Computed values

4H-silicon carbide, point defect Au<sub>i</sub>, ground-state configuration in each charge state
functional: r2SCAN meta-GGA
remark: not checked against measurements
lowest principal value of the elastic dipole tensor for q = +2, E<sub>F</sub> = E<sub>VBM</sub> (positive = expansive): 20.6 eV
middle principal elastic dipole moment at charge +2, Fermi level at VBM (sign convention: positive expands the crystal): 26.5 eV
highest principal component of the elastic dipole tensor, P<sub>max</sub> (charge state +2, Fermi level at the valence band maximum, positive for expansion of the host): 28.5 eV

monoclinic hafnium oxide (P2<sub>1</sub>/c, No. 14), point defect Cr<sub>Hf</sub>, ground-state configuration in each charge state
functional: r2SCAN meta-GGA
remark: the supercell may bias an open shell's anisotropy; not checked against measurements
lowest principal value of the elastic dipole tensor for q = -2, E<sub>F</sub> = E<sub>VBM</sub> (positive = expansive): 0.4 eV
middle principal elastic dipole moment at charge -2, Fermi level at VBM (sign convention: positive expands the crystal): 4.6 eV
highest principal component of the elastic dipole tensor, P<sub>max</sub> (charge state -2, Fermi level at the valence band maximum, positive for expansion of the host): 10.7 eV